Within PBEsol+DMFT, tetragonal Hf7Mo [#123] is found to have a maximum PM-phase persistent d-shell moment of 0.127 μB, a largest equal-time local magnetic moment of any d shell of 1.753 μB and a quasiparticle mass enhancement factor m*/mb of 1.013.
orthorhombic Co2CrMnZr2 [#63] (+3% (100) biaxial strain, out-of-plane dimension fixed) was studied in PBEsol+DMFT, where its maximum PM-phase persistent d-shell moment equals 1.433 μB, its largest equal-time local magnetic moment of any d shell equals 2.455 μB and its quasiparticle mass enhancement factor m*/mb equals 1.927.